Simulation summary

Q: What does DD-PBE0 on HSE06 geometries give for the Ta_{i} defect in Si (charge +1, spin 1, about C3v symmetry, nucleus: Si with 4 Si at 2.34 to 2.35 Å, 4.54 Å from the atom with the most spin, mean of 6 alike) (remark: the ground state is unsure; sensitive to the k-mesh)?
A: The Voronoi atomic spin population ρ is 0.006 electrons.

Task: estimate the r2SCAN on HSE06 geometries result for the (Al_{Hf}–V_{O}) defect complex in monoclinic HfO2 [No. 14] (charge +2, spin 1/2, on the O site with 3 Hf at a mean 2.08 Å, about C1 symmetry, nucleus: Hf with 6 O at 2.02 to 2.18 Å, 2.13 Å from the atom with the most spin).
Answer: Voronoi atomic spin population ρ -0.015 electrons